HfK4S4 (P-43m) / HSEsol / formation energy: -1.25 eV per atom
AlErRh (Pnma) / GGA-PBE / formation energy: -0.93 eV per atom
BaPtSn3 (I4mm) / r2SCAN meta-GGA / formation energy: -0.73 eV per atom
BeO (F-43m) / r2SCANh / formation energy: -2.99 eV per atom [experiment: BeO (P63mc): formation enthalpy -3.158 eV/atom (298 K)]
CuNbO5Pb2 (Cmm2) / r2SCAN meta-GGA / formation energy: -1.74 eV per atom
CuGeSbTi (P4/nmm) / r2SCAN+rVV10 / formation energy: -0.29 eV per atom
KZnP (P63/mmc) / GGA-PBE / formation energy: -0.48 eV per atom
F6KMoRb2 (Fm-3m) / r2SCAN meta-GGA / formation energy: -2.91 eV per atom
Hf2NbO8Y (C2) / r2SCAN meta-GGA / formation energy: -3.58 eV per atom
Al3C3Sc (R3m) / r2SCAN+rVV10 / formation energy: -0.48 eV per atom
BaI2 (P4/nmm) / vdW-DF-cx / formation energy: -1.81 eV per atom [experiment: BaI2 (Pnma): formation enthalpy -605 kJ/mol (298 K)]
CuInSe4Sn (I-4) / r2SCAN+rVV10 / formation energy: -0.48 eV per atom
CdPbS2 (Cm) / r2SCAN meta-GGA / formation energy: -0.67 eV per atom
Ge5La2Rh3 (Ibam) / r2SCAN meta-GGA / formation energy: -0.89 eV per atom
LiMnTe2 (Pna21) / r2SCAN meta-GGA / formation energy: -0.61 eV per atom
GeMgNa2O4 (Pc) / r2SCAN meta-GGA / formation energy: -2.21 eV per atom
BrH5O2 (Pm) / optB86b-vdW / formation energy: -0.87 eV per atom
MgPd2Pb (Fm-3m) / r2SCAN meta-GGA / formation energy: -0.47 eV per atom
ZnCN2 (Fdd2) / r2SCAN meta-GGA / formation energy: -0.11 eV per atom
TlAlSi2S6 (I4/mcm) / r2SCAN+rVV10 / formation energy: -0.87 eV per atom
Ba2BiF (Pnma) / r2SCAN meta-GGA / formation energy: -2.24 eV per atom
F4O2P2 (P2_1/m) / PBE+D3 / formation energy: -2.24 eV per atom
AgCs2Sb (Cmcm) / HSEsol / formation energy: -0.45 eV per atom
CePt2B (P6222) / r2SCAN meta-GGA / formation energy: -0.98 eV per atom